We ran r2SCAN on La5RhIn2 (Pbam) and found that its electrons per atom (filled shells, In 5s) is 1.2, its band centre from the Fermi level (filled shells, In 5s) is -5.17 eV, its electrons per atom (filled shells, In 5p) is 2.2 and its band centre from the Fermi level (filled shells, In 5p) is -1.04 eV.
When C27H24FeN2 (P1) is calculated with r2SCAN+rVV10, the formation energy is 0.01 eV/atom.
When EuAcCl4 (C2/c) is calculated with r2SCAN+rVV10, the nearest neighbours (Eu–Cl) is 2.99 Å and the nearest neighbours (Ac–Cl) is 3.03 Å.
When Zn2NpO2(PO4)2 (C2/m) is calculated with r2SCAN shifted to the HSE06 gap, the refractive index at 589 nm (nearly perpendicular to the ab plane) is 1.80, the refractive index at 589 nm (along b) is 1.91 and the refractive index at 589 nm (at 9° from a) is 1.91.
When KPaP2 (R-3m) is calculated with HSE06, the computed least direct gap is 2.16 eV, the computed band gap with spin-orbit coupling is 2.04 eV and the computed least direct gap with spin-orbit coupling is 2.13 eV.
When Ce2TiWN6 (P21/c) is calculated with r2SCAN, the formation energy is -1.38 eV/atom.
We ran r2SCAN on Sc4GeSiN (Cmcm) and found that its electrons per atom (filled shells, Si 3p) is 3.5, its band centre from the Fermi level (filled shells, Si 3p) is -2.44 eV, its electrons per atom (filled shells, N 2p) is 4.2 and its band centre from the Fermi level (filled shells, N 2p) is -4.68 eV.
When K3BiBr6 (P21/c) is calculated with r2SCAN+rVV10, the field gradient Vzz (Bi) is 3.85 ×10²¹ V/m², the field gradient's asymmetry (Bi) is 0.60, the quadrupole coupling size (Bi) is 39.3 MHz and the highest NQR line (Bi) is 6.35 MHz.
When TaCuSi (Imma) is calculated with r2SCAN, the field gradient Vzz (Ta) is 7.31 ×10²¹ V/m², the field gradient's asymmetry (Ta) is 0.36, the quadrupole coupling size (Ta) is 560 MHz, the highest NQR line (Ta) is 118 MHz, the field gradient Vzz (Cu) is -5.55 ×10²¹ V/m² and the field gradient's asymmetry (Cu) is 0.36.
When USiAsO (Pmmn) is calculated with r2SCAN, the electrons per atom (filled shells, As 4s) is 1.5, the band centre from the Fermi level (filled shells, As 4s) is -11.11 eV, the electrons per atom (filled shells, As 4p) is 3.5, the band centre from the Fermi level (filled shells, As 4p) is -3.09 eV, the electrons per atom (filled shells, O 2p) is 4.6 and the band centre from the Fermi level (filled shells, O 2p) is -5.69 eV.
We ran r2SCAN on La3Rh2Zn4 (C2/m) and found that its interband ε2 (0.5 eV) is 97, its interband ε2 (0.75 eV) is 64, its interband ε2 (1 eV) is 35, its interband ε2 (1.25 eV) is 28, its interband ε2 (1.5 eV) is 22 and its interband ε2 (2 eV) is 14.
We ran r2SCAN on DyPtGe2 (Immm) and found that its interband ε2 (0.5 eV) is 33, its interband ε2 (0.75 eV) is 28, its interband ε2 (1 eV) is 20, its interband ε2 (1.25 eV) is 16, its interband ε2 (1.5 eV) is 19 and its interband ε2 (2 eV) is 19.
We ran r2SCAN+rVV10 on C8H5N4NaO4 (P-1) and found that its mean electron effective mass is 6.70 m_e.
We ran r2SCAN+rVV10 on Sb4(P2Se6)3 (P21/c) and found that its mean Bader basin volume (Sb) is 23.4 Å³, its mean Bader basin volume (P) is 14.7 Å³ and its mean Bader basin volume (Se) is 31.4 Å³.
When Y4Pd5Pt (C2/m) is calculated with r2SCAN, the nearest neighbours (Y–Pd) is 2.76 Å, the nearest neighbours (Pd–Pd) is 2.82 Å and the nearest neighbours (Pd–Pt) is 2.82 Å.
We ran r2SCAN on HfZr4Co5 (P4/mmm) and found that its states at the Fermi level per eV per atom of its element (Hf 5d) is 0.50, its states at the Fermi level per eV per atom of its element (Zr 4d) is 0.68 and its states at the Fermi level per eV per atom of its element (Co 3d) is 0.18.